TiSi (space group Pnma), vacancy-mediated migration of Cu, substituting for Si, with an Si vacancy partner, cell setting b < c < a
functional: optB86b-vdW on r²SCAN geometries
remark: not checked against measurements
solute–vacancy binding enthalpy at 0 K (positive when the pair is bound): -0.03 eV

amorphous In-Ga mixed oxide with a molar In-to-Ga ratio of 1:2, Ga atom (bonded to 4 O; to 5 O without the defect; 2.84 Å from the defect) at interstitial H (charge -1; as a hydroxyl; nearest metals Ga at 2.4 Å, In at 2.6 Å, Ga at 2.7 Å, Ga at 2.8 Å and Ga at 3.1 Å)
functional: DFT (r2SCAN)
remark: not checked against measurements; a learned potential made the glass; metals trap two of the electrons, and in HSE06 such forms are almost never as stable as charge +1; includes a lasting rearrangement of the glass; without the cell's charged background, about 0.2 eV higher per unit of positive charge; with the core hole its sign may differ
initial-state Ga 1s core-level shift (CLS) from the mean Ga binding energy in the defect-free film: 0.29 eV
initial-state gallium 1s core-electron binding energy minus that of the same atom without the defect: 0.38 eV

4H-SiC, antisite Si on the C sublattice paired with a Mg-on-Si substitution (SiC–MgSi), C(k) and Si(k) sites, spin moment 2 μB in the +2 charge state and 1 μB in the +1 charge state, with the +1 state in a metastable geometry
functional: HISS + one-dimensional multiphonon theory with HSE06 coupling
remark: one charge is never the lowest (negative U); it has rearranged away from the named sites; from an extrapolated curve; other routes probably dominate; such values missed their lab check badly, and real capture can be far faster
direct MPE electron capture cross section at 300 K (initial charge +2): 8.5e-20 cm²

Al3Ni2 (space group P-3m1), Ir dissolved, chemical potentials bounded by the elemental phases or spontaneous vacancy formation, competing compounds not considered
functional: optB86b-vdW on r²SCAN geometries
remark: the same calculation in r2SCAN missed its lab check
equilibrium activation energy Q for diffusion via Ni vacancies in the Ni-rich limit, measured from its lowest-energy site: 4.88 eV
equilibrium activation energy for diffusion by the Ni vacancy mechanism, relative to its most stable site (Al-rich limit): 3.34 eV

B1 MgO, Mn-on-Mg substitution (MnMg), charge +1, spin 2, about D4h symmetry, nucleus: Mg with 6 O at 2.07 to 2.11 Å, 4.24 Å from the atom with the most spin, mean of 2 alike
functional: PBEsol on HSE06 geometries
magnesium-25 quadrupole coupling constant eQV_zz/h: -1.73 MHz
Voronoi atomic spin population ρ: 0.007 electrons

unsupported 6-cation-layer (100) slab cleaved from ferroelectric o-ZrO2 (Pca21), polar along c, 1×2 lateral cell, bare faces, Ta–N co-doping (1 Ta for Zr, 1 N for O) per 51 Å², at the first subsurface cation layer
functional: r²SCAN on r²SCAN+rVV10 geometries
remark: the same calculation in r2SCAN+rVV10 missed its lab check; the doped film is only metastable; the doped film is only metastable with the dopants in the middle
E_seg, energy with the dopant at the segregated site minus that with it at the film center: -0.144 eV per Ta

gaseous Sn(OH), name: hydroxotin
functional: binary-encounter-Bethe (BEB) theory on G0W0 levels//ωB97X-D3(BJ)
remark: not checked against measurements
total electron-impact ionization cross section at 8 eV: 0.331 Å²
total electron-impact ionization cross section at 10 eV: 0.873 Å²
total electron-impact ionization cross section at 12 eV: 1.45 Å²
total electron-impact ionization cross section at 15 eV: 2.49 Å²
total electron-impact ionization cross section at 20 eV: 3.96 Å²
total electron-impact ionization cross section at 30 eV: 5.63 Å²

Cl loss from adsorbed NiCl2 to give NiCl* and Cl* on the Al/Ni termination of NiAl(110) after preadsorption of 3.2 CH3CH(CH2)CH3/nm², in-plane cell area 0.94 nm²
functional: r²SCAN+rVV10//rev-vdW-DF2
remark: the same calculation in rev-vdW-DF2 missed its lab check on clean surfaces' barriers; any barrier to entering the layer is left out
Ea,app (from the gas-phase reactant): -2.49 eV